Within r2SCAN, Ba3In2N4 (space group C2/c, No. 15) is found to have a static dielectric constant of 26.4. HfRu3B (space group Pm-3m, No. 221) was studied in r2SCAN, where its depth of absorption at 30.4 nm by TDDFT equals 9.7 nm, its depth of absorption at 58.4 nm by TDDFT equals 5.5 nm, its reflectance at 30.4 nm by TDDFT equals 2.78 % and its reflectance at 58.4 nm by TDDFT equals 31.3 %.